First-principles data

[a collision-limit estimate on PBE0-D3(BJ)] gas-phase reaction GeCl2(NMe2)2 → GeCl2(NMe2) + NMe2 (remark: not checked against measurements): log10 of an upper bound on the high-pressure rate constant in s⁻¹ at 200 °C = -9.8, log10 of an upper bound on the high-pressure rate constant in s⁻¹ at 300 °C = -4.5, log10 of an upper bound on the high-pressure rate constant in s⁻¹ at 400 °C = -0.8
[r2SCAN meta-GGA] Pca2_1 ZrO2:(Y,Ce) with 6.25% Y and 3.12% Ce on the cation sublattice and 1.56% charge-compensating V_O on the O sublattice, no applied stress, one SQS realization with cell contents Zr29Y2CeO63 (remark: not checked against measurements): direction-averaged optical permittivity = 5.01